DFT results

GGA-PBEsol predicts that B migration by the interstitial mechanism in 4H-SiC (P63mc) (path: the lowest for long-range travel within one plane, charge +3) (remark: a rival form or path lies close; not checked against measurements) has a migration volume ΔV_m = ∂E_m/∂P of 3.4 Å^3, a ∂E_m/∂ε_biax in the (001) plane, tensile strain positive of -47 meV/%, a minimum strain derivative of the migration barrier over orientations, uniaxial stress along [100] (tensile strain positive) of -43 meV/% and a largest (most positive) strain coefficient of the migration energy among orientations, under uniaxial tension along [100] of 30 meV/%.
HSE predicts that W_In-H complex near the a-Al2O3/a-In3GaZn2O8 interface (distance from interface 1 into the amorphous In3GaZn2O8: 6.5 Å) (remark: one site in one model; not checked against measurements) has a DFT reaction energy of passivation against H2 molecules, E_F at mid-gap in amorphous In3GaZn2O8 (negative values exothermic) of -1.17 eV.